Calculated properties

## Cr5B3 (space group I4/mcm, tetragonal), -0.75% biaxial strain in the (001) plane
HISS results
average DOS within approximately ±0.4 eV of the Fermi level: 0.444 states/eV per atom
energy difference ΔE with respect to the unstrained lattice: 2.142 meV per atom
mean biaxial stress (tension positive): -5.316 GPa